DFT results

TiO2 in Fd-3m, -1.5% biaxial strain in the (110) plane by DFT (PBEsol) (remark: doubtful) -> lowest optical phonon frequency at Γ (imaginary shown as negative) -62.43 cm-1